First-principles data

potassium uranate in I4/mmm | r2SCAN + SOC | valence split off energy 1.56 eV | valence spin splitting 0.00 meV | valence spin splitting coefficient α 0.00 eV Å | conduction spin splitting 0.00 meV | conduction spin splitting coefficient α 0.00 eV Å
Rb2KHTe in P4/mmm | r2SCAN + SOC | valence split off energy 0.68 eV | valence spin splitting 0.00 meV | valence spin splitting coefficient α 0.00 eV Å | conduction spin splitting 0.00 meV | conduction spin splitting coefficient α 0.00 eV Å
matlockite-type strontium fluorochloride | r2SCAN + SOC | valence split off energy 0.14 eV | valence spin splitting 0.00 meV | valence spin splitting coefficient α 0.00 eV Å | conduction spin splitting 0.00 meV | conduction spin splitting coefficient α 0.00 eV Å
Be4Te3Se in P-4m2 | r2SCAN + SOC | valence split off energy 0.84 eV | valence spin splitting 0.00 meV | conduction spin splitting 0.00 meV
Sr4Se3S in P4/mmm | r2SCAN + SOC | valence split off energy 0.35 eV | valence spin splitting 0.00 meV | valence spin splitting coefficient α 0.00 eV Å | conduction spin splitting 0.00 meV | conduction spin splitting coefficient α 0.00 eV Å
Fr2KRhF6 in Fm-3m | r2SCAN + SOC | valence split off energy 0.24 eV | valence spin splitting 0.00 meV | valence spin splitting coefficient α 0.00 eV Å | conduction spin splitting 0.00 meV | conduction spin splitting coefficient α 0.00 eV Å
Ga4AsP3 in P-43m | r2SCAN + SOC | valence split off energy 0.15 eV | valence spin splitting 0.00 meV | conduction spin splitting 0.00 meV
TaMnRuSn in F-43m | r2SCAN + SOC | valence split off energy 0.083 eV | valence spin splitting 0.00 meV | conduction spin splitting 0.00 meV
CsKPdBr4 in Pmmm | r2SCAN + SOC | valence split off energy 0.29 eV | valence spin splitting 0.00 meV | valence spin splitting coefficient α 0.00 eV Å | conduction spin splitting 0.00 meV | conduction spin splitting coefficient α 0.00 eV Å
YCuTe2 in P2/m | r2SCAN + SOC | valence split off energy 0.69 eV | valence spin splitting 0.00 meV | valence spin splitting coefficient α 0.00 eV Å | conduction spin splitting 0.00 meV | conduction spin splitting coefficient α 0.00 eV Å
Sr2BrClF2 in P4mm | r2SCAN + SOC | valence split off energy 0.36 eV | valence spin splitting 0.00 meV | conduction spin splitting 0.00 meV
cubic strontium hafnate | r2SCAN + SOC | valence split off energy 0.018 eV | valence spin splitting 0.00 meV | valence spin splitting coefficient α 0.00 eV Å | conduction split off energy 0.26 eV | conduction spin splitting 0.00 meV